DFT results

intermetallic PtBeZn (P4/nmm, no. 129); DFT (r2SCAN); cell volume per atom 12.4 Å^3/atom